Simulation summary

[DFT-r2SCAN] tetragonal CsO2 (I4/mmm): m_spin(O) = 0.32 μB
[revTPSS] tetragonal KO2 (I4/mmm): m_spin(O) = 0.30 μB